With HSE06 on r²SCAN+rVV10 geometries, we obtain for S-for-anion substituted P42/nmc HfO2, 6.25% of the anion sites (Hf32O60S4 supercell, zero stress) (remark: the same calculation in r2SCAN+rVV10 missed its lab check; the tetragonal cell is distorted, and is tetragonal only on average) an energy referenced to the polar Pca21 structure of 39.9 meV per formula unit.

With LDA, we obtain for antipolar orthorhombic (Pbca) ZrO2 with N on 3.12% of the anion sites and H on 3.12% of the anion sites (Zr32O60N2H2 supercell, zero stress) (remark: not checked against measurements) an energy referenced to the polar Pca21 structure of -10.9 meV per formula unit.

Calculations on monoclinic HfO2 (P21/c) alloyed with La and V at 9.38% and 9.38% of the metal sites, respectively (no applied stress, one SQS realization with cell contents Hf26La3V3O64) with PBEsol (remark: not checked against measurements; the polar phase is strongly distorted) yield an energy referenced to the polar Pca21 structure of -2.1 meV per formula unit.

Calculations on (Al, Mo):HfO2, antipolar orthorhombic Pbca, Al/(all cations) = 6.25%, Mo/(all cations) = 3.12% (no applied stress, one SQS realization with cell contents Hf29Al2MoO64) with LDA (remark: not checked against measurements) yield an energy referenced to the polar Pca21 structure of -6.0 meV per formula unit.

With PBEsol, we obtain for non-polar orthorhombic (Pbcn) Hf0.5Zr0.5O2 with N on 3.12% of the anion sites and F on 3.12% of the anion sites (no applied stress, one SQS realization with cell contents Hf16Zr16O60N2F2) (remark: not checked against measurements) an energy referenced to the polar Pca21 structure of 105.7 meV per formula unit.

With r²SCAN, we obtain for P42/nmc La:HfO2 (6.25% La on the cation sublattice, 1.56% compensating V_O on the O sublattice, dopants filling adjacent (010) cation planes in sequence, indexed in the polar-phase cell) (Hf30La2O63 supercell, zero stress) (remark: the same calculation in r2SCAN+rVV10 missed its lab check; the tetragonal cell is distorted, and is tetragonal only on average) an energy referenced to the polar Pca21 structure of 31.1 meV per formula unit.

With LDA, we obtain for Ca-doped monoclinic ZrO2 (P21/c) with 3.12% of cation sites doped, charge-compensating O vacancies on 1.56% of O sites and uncompensated O vacancies on a further 3.12% (no applied stress, one SQS realization with cell contents Zr31CaO61) (remark: not checked against measurements; a structure wasn't relaxed in its final electronic state; sensitive to the k-mesh or electronic state) an energy referenced to the polar Pca21 structure of -28.3 meV per formula unit.

Calculations on vacancy-compensated K-doped Hf0.5Zr0.5O2 in the antipolar Pbca structure, 6.25% K on cation sites, 4.69% V_O on O sites (no applied stress, one SQS realization with cell contents Hf15Zr15K2O61) with HSE06 on r²SCAN+rVV10 geometries (remark: not checked against measurements; a more distorted form of the stress-free polar phase is lower) yield an energy referenced to the polar Pca21 structure of -23.4 meV per formula unit.

With PBEsol, we obtain for the antipolar Pbca phase of ZrO2 with 3.12% of the cations replaced by La, another 3.12% by Sc and 1.56% of the O atoms removed for charge compensation (no applied stress, one SQS realization with cell contents Zr30LaScO63) (remark: not checked against measurements) an energy referenced to the polar Pca21 structure of -10.1 meV per formula unit.

With PBEsol, we obtain for Ba+Mo co-substituted ZrO2 with the tetragonal P42/nmc structure (cation-site fractions: 3.12% Ba, 3.12% Mo) (no applied stress, one SQS realization with cell contents Zr30BaMoO64) (remark: the same calculation in r2SCAN+rVV10 missed its lab check) an energy referenced to the polar Pca21 structure of 2.7 meV per formula unit.

Calculations on antipolar o-Hf0.5Zr0.5O2 (Pbca) doped with 12.5 cat.% Y and with F on 6.25% of the anion sites (no applied stress, one SQS realization with cell contents Hf14Zr14Y4O60F4) with r²SCAN (remark: not checked against measurements) yield an energy referenced to the polar Pca21 structure of -8.3 meV per formula unit.

With HSE06 on r²SCAN+rVV10 geometries, we obtain for tetragonal P42/nmc ZrO2 in which N replaces 3.12% and F replaces 3.12% of the anions (Zr32O60N2F2 supercell, zero stress) (remark: the same calculation in r2SCAN+rVV10 missed its lab check) an energy referenced to the polar Pca21 structure of 37.7 meV per formula unit.

With PBEsol, we obtain for antipolar orthorhombic (Pbca) Hf0.25Zr0.75O2 with Al on 6.25% of the cation sites and compensating vacancies on 1.56% of the O sites (stress-free, one quasi-random Zr23Hf7Al2O63 cell) (remark: not checked against measurements) an energy referenced to the polar Pca21 structure of 4.7 meV per formula unit.

With HSE06 on r²SCAN+rVV10 geometries, we obtain for antipolar orthorhombic (Pbca) HfO2 with La on 6.25% of the cation sites, compensating vacancies on 1.56% of the O sites and uncompensated vacancies on 1.56% of the O sites (stress-free, one quasi-random Hf30La2O62 cell) (remark: not checked against measurements) an energy referenced to the polar Pca21 structure of -6.9 meV per formula unit.

Calculations on Sr+Nb co-substituted HfO2 with the tetragonal P42/nmc structure (cation-site fractions: 6.25% Sr, 12.5% Nb) (no applied stress, one SQS realization with cell contents Hf26Nb4Sr2O64) with HSE06 on r²SCAN+rVV10 geometries (remark: the same calculation in r2SCAN+rVV10 missed its lab check; the tetragonal cell is distorted, and is tetragonal only on average) yield an energy referenced to the polar Pca21 structure of 11.5 meV per formula unit.

Calculations on monoclinic HfO2 (P21/c) alloyed with Y and V at 9.38% and 9.38% of the metal sites, respectively (no applied stress, one SQS realization with cell contents Hf26Y3V3O64) with HSE06 on r²SCAN+rVV10 geometries (remark: not checked against measurements) yield an energy referenced to the polar Pca21 structure of -33.1 meV per formula unit.

Calculations on the antipolar Pbca phase of HfO2 with 6.25% of the cations replaced by Al, another 6.25% by Gd and 3.12% of the O atoms removed for charge compensation (no applied stress, one SQS realization with cell contents Hf28Al2Gd2O62) with r²SCAN+rVV10 (remark: not checked against measurements; the polar phase is strongly distorted) yield an energy referenced to the polar Pca21 structure of -13.0 meV per formula unit.

With r²SCAN+rVV10, we obtain for monoclinic ZrO2 (P21/c) alloyed with Ge and Sn at 3.12% and 3.12% of the metal sites, respectively (no applied stress, one SQS realization with cell contents Zr30GeSnO64) (remark: not checked against measurements) an energy referenced to the polar Pca21 structure of -28.5 meV per formula unit.

Calculations on antipolar orthorhombic (Pbca) Hf0.75Zr0.25O2 with Sr on 3.12% of the cation sites and compensating vacancies on 1.56% of the O sites (stress-free, one quasi-random Hf23Zr8SrO63 cell) with LDA (remark: not checked against measurements) yield an energy referenced to the polar Pca21 structure of -17.8 meV per formula unit.

Calculations on La+V co-substituted HfO2 with the tetragonal P42/nmc structure (cation-site fractions: 6.25% La, 6.25% V) (no applied stress, one SQS realization with cell contents Hf28La2V2O64) with r²SCAN+rVV10 (remark: this method missed its lab check; the tetragonal cell is distorted, and is tetragonal only on average) yield an energy referenced to the polar Pca21 structure of -20.8 meV per formula unit.

With r²SCAN, we obtain for Mg-Mo co-doped Pbcn HfO2 (6.25 cat.% Mg, 6.25 cat.% Mo) (no applied stress, one SQS realization with cell contents Hf28Mg2Mo2O64) (remark: not checked against measurements) an energy referenced to the polar Pca21 structure of -3.7 meV per formula unit.

With LDA, we obtain for antipolar o-Hf0.5Zr0.5O2 (Pbca) doped with 3.12 cat.% Y and with F on 1.56% of the anion sites (no applied stress, one SQS realization with cell contents Zr16Hf15YO63F) (remark: not checked against measurements) an energy referenced to the polar Pca21 structure of -14.2 meV per formula unit.

With r²SCAN, we obtain for non-polar orthorhombic (Pbcn) ZrO2 with S on 6.25% of the anion sites (Zr32O60S4 supercell, zero stress) (remark: not checked against measurements) an energy referenced to the polar Pca21 structure of 13.5 meV per formula unit.

Calculations on the tetragonal (P42/nmc) phase of HfO2 doped with Cr on 12.5% of cation sites, with 3.12% of the O sites vacant for charge compensation (no applied stress, one SQS realization with cell contents Hf28Cr4O62) with LDA (remark: the same calculation in r2SCAN+rVV10 missed its lab check; the tetragonal cell is distorted, and is tetragonal only on average) yield an energy referenced to the polar Pca21 structure of -3.4 meV per formula unit.

With r²SCAN+rVV10, we obtain for antipolar orthorhombic HfO2 (Pbca) with La substituting 12.5% of cation sites and 3.12% compensating O-site vacancies, dopants ordered plane by plane into adjacent cation planes perpendicular to the polar phase's c axis (Hf28La4O62 supercell, zero stress) (remark: not checked against measurements; the polar phase is strongly distorted) an energy referenced to the polar Pca21 structure of -16.4 meV per formula unit.

Calculations on tetragonal (P42/nmc) ZrO2 with Zn on 3.12% of the cation sites and W on 3.12% of the cation sites (stress-free, one quasi-random Zr30ZnWO64 cell) with LDA (remark: the same calculation in r2SCAN+rVV10 missed its lab check) yield an energy referenced to the polar Pca21 structure of 2.6 meV per formula unit.

Calculations on (Ca, Ta):HfO2, antipolar orthorhombic Pbca, Ca/(all cations) = 6.25%, Ta/(all cations) = 12.5% (no applied stress, one SQS realization with cell contents Hf26Ta4Ca2O64) with PBEsol (remark: not checked against measurements) yield an energy referenced to the polar Pca21 structure of -13.4 meV per formula unit.

Calculations on monoclinic (P21/c) HfO2 with La on 3.12% of the cation sites and V on 3.12% of the cation sites (stress-free, one quasi-random Hf30LaVO64 cell) with r²SCAN+rVV10 (remark: not checked against measurements) yield an energy referenced to the polar Pca21 structure of -30.5 meV per formula unit.

Calculations on Mg+Nb co-substituted Hf0.5Zr0.5O2 with the tetragonal P42/nmc structure (cation-site fractions: 6.25% Mg, 12.5% Nb) (no applied stress, one SQS realization with cell contents Hf13Zr13Nb4Mg2O64) with r²SCAN+rVV10 (remark: this method missed its lab check; the tetragonal cell is distorted, and is tetragonal only on average) yield an energy referenced to the polar Pca21 structure of 36.2 meV per formula unit.

Calculations on monoclinic HfO2 (P21/c) alloyed with Sr and W at 6.25% and 6.25% of the metal sites, respectively (no applied stress, one SQS realization with cell contents Hf28Sr2W2O64) with LDA (remark: not checked against measurements) yield an energy referenced to the polar Pca21 structure of -29.5 meV per formula unit.

Calculations on (Ge, Ce):Hf0.5Zr0.5O2, antipolar orthorhombic Pbca, Ge/(all cations) = 6.25%, Ce/(all cations) = 6.25% (no applied stress, one SQS realization with cell contents Hf14Zr14Ge2Ce2O64) with LDA (remark: not checked against measurements) yield an energy referenced to the polar Pca21 structure of 3.2 meV per formula unit.

With HSE06 on r²SCAN+rVV10 geometries, we obtain for Mg+Ta co-substituted HfO2 with the tetragonal P42/nmc structure (cation-site fractions: 6.25% Mg, 12.5% Ta) (no applied stress, one SQS realization with cell contents Hf26Ta4Mg2O64) (remark: the same calculation in r2SCAN+rVV10 missed its lab check; the tetragonal cell is distorted, and is tetragonal only on average) an energy referenced to the polar Pca21 structure of 51.6 meV per formula unit.